Simulation summary

Calculations on N_O defect near the interface between amorphous HfO₂ and the amorphous In₃GaZn₂O₈ beneath it (layer: amorphous In₃GaZn₂O₈, distance from interface 1: 2.6 Å, bonded atoms: 3 In + 1 Zn) with HSE06 (remark: one site in one model; a metastable level; the glass itself may hold the carrier; includes a wider rearrangement of the stack; not converged with the cell's size; its depth differs with its charge; this method missed its lab check; includes rebonding) yield a vertical level above valence band of amorphous In3GaZn2O8 (charge +3 to +4) of 0.61 eV, a relaxation energy after the vertical transition (charge +3 to +4) of 1.47 eV and a mass-weighted displacement ΔQ between the charge states (+4/+3) of 7.1 amu^½ Å.